Computed values

Calculations on Y3RhPtIn3Ge (P-6) with r2SCAN meta-GGA yield an Y-4d N(E_F) per eV per Y atom of 0.56, a Rh-4d N(E_F) per eV per Rh atom of 0.35, a Pt-5d N(E_F) per eV per Pt atom of 0.12, an In-5s N(E_F) per eV per In atom of 0.028, an In-5p N(E_F) per eV per In atom of 0.37 and a Ge-4s N(E_F) per eV per Ge atom of 0.008.
Calculations on La2IrZn2 (#12) with r2SCAN meta-GGA yield a La-5d N(E_F) per eV per La atom of 1.04, a La-4f N(E_F) per eV per La atom of 0.096, an Ir-5d N(E_F) per eV per Ir atom of 0.26 and a Zn-3d N(E_F) per eV per Zn atom of 0.010.
Calculations on PtAuZn2 (#139) with r2SCAN meta-GGA yield a Pt-5d N(E_F) per eV per Pt atom of 0.31, an Au-5d N(E_F) per eV per Au atom of 0.14 and a Zn-3d N(E_F) per eV per Zn atom of 0.005.
With r2SCAN meta-GGA, we obtain for V15Cr (#65) a V-3d N(E_F) per eV per V atom of 1.32 and a Cr-3d N(E_F) per eV per Cr atom of 0.75.
Calculations on ScTi2 (#59) with r2SCAN meta-GGA yield a Sc-3d N(E_F) per eV per Sc atom of 0.46 and a Ti-3d N(E_F) per eV per Ti atom of 0.65.
With r2SCAN meta-GGA, we obtain for AuGa (#62) an Au-5d N(E_F) per eV per Au atom of 0.074, a Ga-4s N(E_F) per eV per Ga atom of 0.11 and a Ga-4p N(E_F) per eV per Ga atom of 0.23.
Calculations on Mg2Pd3Pt3 (#47) with r2SCAN meta-GGA yield a Pd-4d N(E_F) per eV per Pd atom of 1.10 and a Pt-5d N(E_F) per eV per Pt atom of 1.10.
Calculations on ScZnGa (#186) with r2SCAN meta-GGA yield a Sc-3d N(E_F) per eV per Sc atom of 0.31, a Zn-3d N(E_F) per eV per Zn atom of 0.007, a Ga-4s N(E_F) per eV per Ga atom of 0.003 and a Ga-4p N(E_F) per eV per Ga atom of 0.085.